DFT results

PBE gives a neutral As-site vacancy (site 2 of 4) in In4AlPAs4 (space group Cm, #8) (30-atom cell, from the pure elements) (remark: doubtful) an E_form of 2.3 eV.

WC predicts that a neutral Mo vacancy in W3MoN4 (space group P3m1) (32-atom cell, from the pure elements) (remark: doubtful: it includes the strain energy of another functional's geometry) has an E_form of 2.1 eV.